formula & symmetry & case & method & remark & result \\
\hline
NiSi$_{3}$Sr & No. 107 & - & r²SCAN & - & Drude plasma energy 4.9 eV; r.m.s. band velocity at the Fermi level 0.70 ×10⁶ m/s; ħω_ln 24 meV; coupling-weighted RMS phonon energy 28 meV; product λ⟨ω²⟩ of electron-phonon coupling strength and mean-square phonon energy 350 meV²; phonon energy at which the cumulative electron-phonon coupling λ(ω) reaches half its total 24 meV \\
AsAuSn & No. 5 & - & r2SCAN + SOC & The undoped crystal's own electrons and holes change the coefficient by 10 μV/K or more up to 10¹⁹ per cm³ at 300 K, up to 10²⁰ at 600 K and up to 10²⁰ at 900 K, and the second set's often at heavier doping and lower temperature too. Those values, of which some even have their sign reversed, hang on the gap, and on giving electrons and holes the same relaxation time. r2SCAN usually makes a gap too narrow. HSE06 gives these bands a gap of 0.14 eV & Seebeck coefficient along the most conductive principal axis at room temperature without doping -10 μV K⁻¹; Seebeck coefficient along the most conductive principal axis at 600 K without doping 8 μV K⁻¹; Seebeck coefficient along the most conductive principal axis at 900 K without doping 9 μV K⁻¹; Seebeck coefficient S of the undoped material at room temperature along the axis of second-highest conductivity -130 μV K⁻¹; Seebeck coefficient S of the undoped material at 600 K along the axis of second-highest conductivity -110 μV K⁻¹; Seebeck coefficient S of the undoped material at 900 K along the axis of second-highest conductivity -76 μV K⁻¹ \\
melilite-type Ba$_{2}$Ge$_{2}$MgO$_{7}$ & - & - & r²SCAN & - & refractive index for light polarized perpendicular to the c axis 1.715; refractive index for light polarized along the c axis 1.754 \\
wurtzite-stannite copper zinc silicon selenide & - & temperature: 600 K & r²SCAN & - & frequency ω at which the normalized cumulative κ$_{L}$ of 100 nm grains reaches 50% 39 cm^-1; frequency ω at which the normalized cumulative κ$_{L}$ of 100 nm grains reaches 90% 83 cm^-1 \\
Cu2MgSiSe3S & Cm & - & r²SCAN & signs depend on the cell's orientation & piezoelectric charge constant (d$_{11}$) -0.3 pC/N; piezoelectric charge constant (d$_{12}$) 0.0 pC/N; piezoelectric charge constant (d$_{13}$) 0.3 pC/N; piezoelectric charge constant (d$_{15}$) -2.2 pC/N; piezoelectric charge constant (d$_{24}$) 4.1 pC/N; piezoelectric charge constant (d$_{26}$) 1.5 pC/N \\
C$_{14}$H$_{8}$N$_{2}$O$_{6}$U & No. 2 & - & r2SCAN+rVV10 and r2SCAN & - & hole Fröhlich coupling constant 4.05; average LO phonon energy 55 meV \\
BaSb & No. 187 & - & r2SCAN+rVV10 & - & first moment of the normalized barium partial phonon density of states 82 cm^-1; first moment of the normalized antimony partial phonon density of states 90 cm^-1 \\
BaCuFSe & No. 129 & free holes & HSE06 + SOC & - & S at carrier concentration 1e+18 cm⁻³ and T = 900 K 689 μV K⁻¹; S at carrier concentration 1e+19 cm⁻³ and T = 900 K 492 μV K⁻¹; S at carrier concentration 1e+20 cm⁻³ and T = 900 K 297 μV K⁻¹; S at carrier concentration 1e+21 cm⁻³ and T = 900 K 125 μV K⁻¹ \\
Al$_{9}$Co$_{2}$ & No. 14 & temperature: 300 K & r²SCAN & metallic, and in good metals electrons carry most of the heat; the lattice part leaves out scattering by electrons, so may be too high & electronic part of the thermal conductivity at room temperature derived from the electrical resistivity via the W–F law 26 W/(m K); lattice thermal conductivity (κ$_{l}$) along [100] 4.6 W/(m K); b-axis lattice thermal conductivity 4.0 W/(m K); κ$_{L}$,c 4.3 W/(m K) \\
CaInMo$_{2}$O$_{8}$ & No. 82 & - & r2SCAN+U & - & calculated min. direct gap 1.56 eV \\
Au$_{2}$Se$_{4}$SnSr & No. 23 & free holes & r2SCAN + SOC & The undoped crystal's own electrons and holes change the coefficient by 10 μV/K or more up to 10¹⁸ per cm³ at 900 K, and the second set's often at heavier doping and lower temperature too. Those values hang on the gap, and on giving electrons and holes the same relaxation time. r2SCAN usually makes a gap too narrow. HSE06 gives these bands a gap of 1.28 eV & S at carrier concentration 1e+18 cm⁻³ and T = 300 K 456 μV K⁻¹; S at carrier concentration 1e+19 cm⁻³ and T = 300 K 261 μV K⁻¹; S at carrier concentration 1e+20 cm⁻³ and T = 300 K 93 μV K⁻¹; S at carrier concentration 1e+21 cm⁻³ and T = 300 K 18 μV K⁻¹ \\
AsHoSe & No. 62 & - & r²SCAN & - & root-mean-square displacement of Ho along one axis at 298 K 0.076 Å; root-mean-square displacement of As along one axis at 298 K 0.082 Å; root-mean-square displacement of Se along one axis at 298 K 0.075 Å \\